{"formula": "SrNi₂Si₂N", "sg": "I4/mmm, No. 139", "case": "substitutional lanthanum on the strontium site (LaSr), on 1 of 5 sublattice sites", "xc": "r2SCAN+SOC", "DOS within ~0.4 eV of E_F [states/eV per atom]": 0.356}
{"formula": "Ba₂Mg₄Sn₃Ge", "sg": "P4̄m2, No. 115", "case": "neutral native tin interstitial (Snᵢ), 30-atom simulation cell", "xc": "HSE06", "DOS within ~0.4 eV of E_F [states/eV per atom]": 0.193}
{"formula": "Au2Ag7", "sg": "P-31m", "case": "Ni substituting for Au, 25% Ni", "xc": "HSE06", "DOS within ~0.4 eV of E_F [states/eV per atom]": 0.261}
{"formula": "Ca₂Ir₂GaAl", "sg": "C2/c, No. 15", "xc": "r2SCAN+D3(BJ)+SOC", "DOS within ~0.4 eV of E_F [states/eV per atom]": 0.385}